hexagonal scandium nitride (space group P$\bar{6}$m2) by DFT (r2SCAN) (remark: doubtful: it includes the strain energy of another functional's geometry) -> energy relative to the rocksalt structure 549.5 meV/atom
hexagonal aluminum nitride (space group P$\bar{6}$m2) by PET-MAD-S 1.6 (machine-learned potential) -> energy relative to the rocksalt structure 597.5 meV/atom
hexagonal yttrium nitride (space group P6$_3$/mmc), input structure: wurtzite (B4) by WC (remark: doubtful: it includes the strain energy of another functional's geometry) -> energy relative to the rocksalt structure 123.1 meV/atom
SOD-magnesium oxide by SevenNet-0 (machine-learned potential) -> energy relative to the rocksalt structure 135.5 meV/atom
orthorhombic germanium selenide by PW91 (remark: doubtful: it includes the strain energy of another functional's geometry) -> energy relative to the rocksalt structure 9.07 meV/atom
wurtzite lithium chloride by SevenNet-l3i5 (machine-learned potential) -> energy relative to the rocksalt structure -20.53 meV/atom
CsCl (space group P63/mmc) by SevenNet-l3i5 (machine-learned potential) -> energy relative to the rocksalt structure 53.17 meV/atom
LaAs (space group F-43m) by LAK -> energy relative to the rocksalt structure 424.5 meV/atom
zinc-blende lead telluride (space group F$\bar{4}$3m) by WC (remark: doubtful: it includes the strain energy of another functional's geometry) -> energy relative to the rocksalt structure 293.4 meV/atom
wüstite (iron(II) oxide), R$\bar{3}$m symmetry prior to optimization by SCAN (remark: doubtful: it includes the strain energy of another functional's geometry) -> energy relative to the rocksalt structure 0.03 meV/atom
wurtzite cadmium telluride by optB86b-vdW (remark: doubtful: it includes the strain energy of another functional's geometry) -> energy relative to the rocksalt structure -92.93 meV/atom
gamma-germanium telluride by PET-OMat-S (machine-learned potential) (remark: doubtful: it includes the strain energy of another functional's geometry) -> energy relative to the rocksalt structure -1.39 meV/atom
zinc-blende barium sulfide by DFT (r2SCAN) -> energy relative to the rocksalt structure 295.2 meV/atom
orthorhombic germanium monosulfide (space group Pnma) by LDA (VWN) (remark: doubtful: it includes the strain energy of another functional's geometry) -> energy relative to the rocksalt structure -17.77 meV/atom
RbBr (space group P63/mmc) by revPBE+D3(BJ) -> energy relative to the rocksalt structure 93.28 meV/atom
hexagonal hafnium nitride (space group P6$_3$/mmc) by DFT (r2SCAN) (remark: doubtful: it includes the strain energy of another functional's geometry) -> energy relative to the rocksalt structure 17.60 meV/atom
hexagonal titanium carbide (space group P6$_3$/mmc) by revPBE (remark: doubtful: it includes the strain energy of another functional's geometry) -> energy relative to the rocksalt structure 225.4 meV/atom
hexagonal tin telluride (space group P6$_3$/mmc), input structure: wurtzite (B4) by MS2 (remark: doubtful: it includes the strain energy of another functional's geometry) -> energy relative to the rocksalt structure 182.3 meV/atom
SrO (space group P63/mmc), started as wurtzite by MACE-MPA-0 (machine-learned potential) -> energy relative to the rocksalt structure 47.06 meV/atom